First-principles data

r2SCAN+DMFT at 600 K, paramagnetic, with an assumed rate for phonons gives CuNi6O12 (#119) (double counting: following, bands: r2scan, kelvin: 600) a resistivity at 600 K by DMFT of 630 μΩ cm.

r2SCAN+DMFT at 600 K with a fixed double counting, paramagnetic, with an assumed rate for phonons predicts that MnAu7 (Fm-3m) (double counting: fixed, bands: r2scan, kelvin: 600) has a resistivity at 600 K by DMFT of 42 μΩ cm.

r2SCAN+DMFT at 600 K with a fixed double counting, paramagnetic, with an assumed rate for phonons gives Mn3Fe (#47) a resistivity at 600 K by DMFT of 99 μΩ cm and a paramagnet's Seebeck coefficient at 600 K by DMFT of 0.0 μV/K.

r2SCAN+DMFT at 600 K with a fixed double counting, paramagnetic, with an assumed rate for phonons predicts that Co5Pt (Cmmm) (double counting: fixed, bands: r2scan, kelvin: 600) has a resistivity at 600 K by DMFT of 23 μΩ cm.